[ωB97X-D3(BJ)] gaseous Ti(tBu)(OMe)3⁺, doublet, cation of: (tert-butyl)trimethoxotitanium: Hirshfeld charge on the Ti atom = 0.66 e, Hirshfeld charge on the tert-butyl ligand = 0.48 e, Hirshfeld charge on each methoxo ligand = -0.05 e, Hirshfeld spin population on the Ti atom = 0.22, Hirshfeld spin population on the tert-butyl ligand = 0.78, Hirshfeld spin population on each methoxo ligand = 0
[ωB97X-D3(BJ)] gaseous Ti(NMe2)3(OSiH3)⁺, doublet, cation of: tris(dimethylamido)(siloxo)titanium: Hirshfeld charge on the Ti atom = 0.59 e, least positive Hirshfeld charge on one dimethylamido ligand = 0.06 e, most positive Hirshfeld charge on one dimethylamido ligand = 0.40 e, Hirshfeld charge on the siloxo ligand = -0.15 e, Hirshfeld spin population on the Ti atom = -0.06, lowest Hirshfeld spin population on one dimethylamido ligand = 0.03
[ωB97X-D3(BJ)] gaseous Ti(SiH3)(NMe2)3⁺, doublet, rearranged, cation of: tris(dimethylamido)(silyl)titanium: Hirshfeld charge on the Ti atom = 0.50 e, Hirshfeld spin population on the Ti atom = 0.94
[ωB97X-D3(BJ)] gaseous TiCl3(Me-amd), name: trichloro(N,N'-dimethylacetamidinato)titanium: Hirshfeld charge on the Ti atom = 0.43 e, least positive Hirshfeld charge on one Cl atom = -0.20 e, most positive Hirshfeld charge on one Cl atom = -0.15 e, Hirshfeld charge on the N,N'-dimethylacetamidinato ligand = 0.10 e